Calculated properties

| Crystal | Symmetry | System | Functional | Average volume per atom [Å3/atom] |
|---|---|---|---|---|
| orthorhombic TaPd3Si5 | Imm2, No. 44 | - | mBEEF | 16.2 |
| Y6As2Sb3Bi | C2/m | -1% biaxial strain in the (001) plane | DFT (PBEsol) | 26.9 |